Simulation summary

Q: What does DFT-PBEsol give for Hf3TiCu6 (space group Amm2) (on the lattice of Hf3TiPt6)?
A: The computed band gap is 0.0 eV.

Q: What does DFT-HSE06 give for Au2CuPO4 (space group P1)?
A: The computed band gap is 1.0 eV.

Q: What does PBEsol+DMFT give for Cr3AgO8 (chromium silver oxide) (space group C2/m)?
A: The computed band gap is 0.7 eV.

Q: What does ωB97X give for Mg3Cd2HgSe6 (magnesium cadmium mercury selenide) (space group P3m1)?
A: The computed band gap is 5.8 eV.

Task: estimate the DFT-HSE06 result for LaTaO4 (lanthanum tantalate) (space group I4_1/a).
Answer: computed band gap 6.4 eV

Q: What does DFT-HSE06 give for Ni2Te3 (nickel telluride) (space group R-3)?
A: The computed band gap is 0.0 eV.

Task: estimate the DFT-PBEsol result for Mg2Nb2Sc (space group I4/mmm).
Answer: computed band gap 0.0 eV

Q: What does PBE0 give for C18H16Cl2N4O2Te2 (space group P-1)?
A: The computed band gap is 3.1 eV.

Q: What does r2SCAN+rVV10+SOC give for LuInSn2 (space group P4/nmm)?
A: The computed band gap is 0.0 eV.

Q: What does DD-r2SCANH give for C4H8N10O8 (space group P-1) (-1.5% biaxial strain in the (001) plane)?
A: The computed band gap is 5.3 eV.

Q: What does DD-PBE0 give for Na4WO5 (sodium tungsten oxide) (space group I4)?
A: The computed band gap is 6.9 eV.

Task: estimate the DFT-HSE06 result for Gd3AlO (gadolinium aluminum oxide) (space group P-4m2) (at 6 GPa).
Answer: computed band gap 0.0 eV

Task: estimate the HSE06+D3(BJ) result for TiVSn2S8 (titanium vanadium tin sulfide) (space group P-3m1) (-1.2% biaxial strain in the (0001) plane) (remark: doubtful).
Answer: computed band gap 0.3 eV

Task: estimate the DFT-HSE06 result for Ge2CdS2Te (space group P-3m1).
Answer: computed band gap 0.9 eV

Experiment gives SiSe2 (phase not stated) a band gap of 2.4 eV.
Task: estimate the HSE06+D3 result for SiSe2 (space group P21/c).
Answer: computed band gap 3.5 eV

Task: estimate the PBEsol+DMFT result for YCoMn (space group Pmma).
Answer: computed band gap 0.0 eV

Task: estimate the DFT-HSE06 result for CaRhFeAsP (space group Imm2).
Answer: computed band gap 0.0 eV

Q: What does PBEsol+D3(BJ) give for K2LiGaF6 (space group Fm-3m)?
A: The computed band gap is 6.3 eV.

Task: estimate the TM result for ordered CrSCl0.5I0.5 (space group Pmm2).
Answer: computed band gap 0.7 eV

Q: What does BEEF-vdW give for Nb6FeRu intermetallic (space group Pm-3)?
A: The computed band gap is 0.0 eV.

Task: estimate the MN15-L result for Zr2IrNi3Si4 (zirconium iridium nickel silicide) (space group P-4m2).
Answer: computed band gap 0.0 eV

Task: estimate the DFT-r2SCAN result for K2Cu2CrTe4 (potassium copper chromium telluride) (space group C2/m).
Answer: computed band gap 0.0 eV

When Si0.5Ge0.5 (alloy, amorphous) is measured, the optical gap is 1.43 eV (film, hydrogenated a-Si,Ge:H, about 50 at.% Ge, magnetron sputtered, Tauc plot).
Task: estimate the GW (G0W0@r2SCAN) result for SiGe (space group P-6m2) (-1.5% biaxial strain in the (10-10) plane).
Answer: computed band gap 0.9 eV

Q: What does r2SCAN0 give for Mg3Hg3Se5Te (space group P3m1) (on the lattice of Cd3Hg3Se5Te)?
A: The computed band gap is 0.9 eV.